Simulation summary

crystal	symmetry	case	method	remark	result
PI3 (phosphorus triiodide)	#148	-1% axial strain in the [1-100] direction	MACE-MPA-0+D3(BJ) (machine-learned potential)	doubtful: it relaxed to a cell whose proportions differ from the given one's by over 8%	total energy per atom referenced to zero strain 0.426 meV/atom; uniaxial normal stress (compression negative) -0.425 GPa
ordered Si0.5Ge0.3Sn0.2	#160	biaxially strained by -0.75% in the (0001) plane	GFN1-xTB (tight binding)	-	total energy per atom referenced to zero strain 1.233 meV/atom; direction-averaged in-plane stress σip (positive for tension) -0.943 GPa
Bi2Ba2O5	#14	biaxially strained by +2.4% in the (001) plane	CHGNet 0.3.0 (machine-learned potential)	-	total energy per atom referenced to zero strain 4.557 meV/atom; direction-averaged in-plane stress σip (positive for tension) 1.479 GPa
MoO2 (molybdenum dioxide)	-	two-dimensional (2D) nanosheet, +1% in-plane biaxial strain	r²SCAN	-	total energy per atom referenced to zero strain 4.492 meV/atom; average in-plane stress (tensile positive) 3.268 N/m
CuPt-ordered In2PAs	R3m	-1.5% biaxial strain in the (10-10) plane	r²SCAN	-	total energy per atom referenced to zero strain 4.658 meV/atom; direction-averaged in-plane stress σip (positive for tension) -1.854 GPa
Mn2ZnTe4	#227	biaxially strained by +0.75% in the (111) plane	CHGNet 0.3.0 (machine-learned potential)	-	total energy per atom referenced to zero strain 0.268 meV/atom; direction-averaged in-plane stress σip (positive for tension) 0.201 GPa
ordered Ga1.5Al0.5O3	#8	+2% axial strain in the [010] direction	GGA-PBEsol	-	total energy per atom referenced to zero strain 3.307 meV/atom; uniaxial normal stress (compression negative) 5.365 GPa
CdZnP2S6	-	two-dimensional (2D) nanosheet, +2% in-plane biaxial strain	PET-OMat-S (machine-learned potential)	-	total energy per atom referenced to zero strain 6.258 meV/atom; average in-plane stress (tensile positive) 1.464 N/m